We ran r²SCAN+rVV10 on RbZnSb (space group P6₃/mmc) and found that its volume is 32.9 Å³ per atom.

When TlCuZrS₃ (space group Cmcm) is calculated with r²SCAN, the volume is 21.7 Å³ per atom.

We ran r²SCAN+rVV10 on InSiHS (space group P3̄m1) and found that its energy of formation is -0.32 eV per atom.

When CdSnF₆ (space group R3̄) is calculated with r²SCAN, the electronic permittivity by r2SCAN is 2.20.